Within PET-OMat-S (machine-learned potential), NiGe2SeTe2 in I4/mmm, tetragonal (remark: not the ground state) is found to have a formation energy of 0.04 eV per atom. Ga5B3N7Sb in P3m1, trigonal was studied in MACE-MPA-0 (machine-learned potential) (remark: doubtful: it includes the strain energy of another functional's geometry), where its formation energy equals -0.29 eV per atom. Within GGA-PBEsol, CuSO4 (copper(II) sulfate) in C2/c, monoclinic is found to have a magnetic moment of 0.17 μB per atom. Within GGA-PBEsol, Ni2CoAlC in P4/mmm, tetragonal is found to have a formation energy of -0.24 eV per atom. Al6MnSr in P4/mmm, tetragonal was studied in SCAN+rVV10, where its volume equals 19.8 Å³ per atom. Within r2SCAN+D4, CdAu2SiSe4 in Pmn21, orthorhombic (remark: doubtful) is found to have a hole mass (harmonic mean over directions) of 0.659 m_e. Within GGA-PBEsol, BiCN2F in Cmcm, orthorhombic is found to have a volume of 12.6 Å³ per atom. Within r²SCAN, CrCa5Se6 in C2/m, monoclinic is found to have a largest spin moment on one atom of 3.815 μB. Within r²SCAN, Sr3Al2O6 (tristrontium aluminate) in I4/mmm, tetragonal ((100)-plane biaxial strain: +1.2%) is found to have an electron effective mass of 0.60 electron masses. Rb3K3H4Br2 in C2, monoclinic was studied in vdW-DF2, where its volume equals 31.1 Å³ per atom. Within GGA-PBEsol, TaFeMg2N4 in P2/m, monoclinic (remark: not the ground state) is found to have a volume of 9.5 Å³ per atom. FeCo7 in P-6m2 was studied in PBEsol+DMFT, where its largest lasting moment of a d shell in the paramagnet equals 1.531 μB, its largest instantaneous moment of a d shell equals 2.266 μB and its mass enhancement of the quasiparticles equals 2.124.